First-principles data

RPBE//rev-vdW-DF2 run on H2O* → OH* + H* step on an Ru(0001) slab with 3.1 Me-amd per nm² already adsorbed, 1.59 nm² cell, Me-amd: N,N'-dimethylacetamidinate finished: forward activation barrier from the adsorbed reactant = 0.55 eV, ETS − E(separately adsorbed products) = 0.72 eV